Simulation summary

elementary step RuF₃* + * → RuF₂* + F* on Ru(0001) / rev-vdW-DF2 / length of the breaking Ru-F bond in the transition state 2.99 Å / rigid-slab imaginary frequency at the first-order saddle point, given as a positive number 98 cm⁻¹ / net Bader charge of the adsorbate at the transition state -0.94 e / zero-point vibrational energy correction to the forward reaction barrier -0.03 eV